With optB86b-vdW on r2SCAN geometries, we obtain for Na migration by the vacancy mechanism in Zr (P63/mmc) (on Zr's site, paired with a vacancy of Zr) (remark: not checked against measurements) an in-plane migration barrier, (001) plane of 0.65 eV, an upper bound on the migration barrier for three-dimensional diffusion of 0.75 eV, a highest transition-state energy among the impurity hops, referenced to the ground-state impurity–vacancy complex of 0.31 eV and a solute–vacancy binding energy (positive = attractive) of 0.19 eV.